- Li2HfWO6 (R3, no. 146), neutral Hf vacancy (V(Hf)), 40-atom cell: DFT-PBE total spin magnetic moment of the cell 4 μ_B, maximum local spin moment 0.684 μ_B
- zirconium titanate (C2/m, no. 12): DFT-PBE mean atomic volume 13.3 Å^3/atom